* grain-boundary diffusion of Mn along the Σ11 (332)[1-10] symmetric tilt boundary of fcc Cu: PBEsol (remark: the same calculation in r2SCAN missed its lab check) segregation energy from its most stable site in bulk Cu (negative if bound) -0.15 eV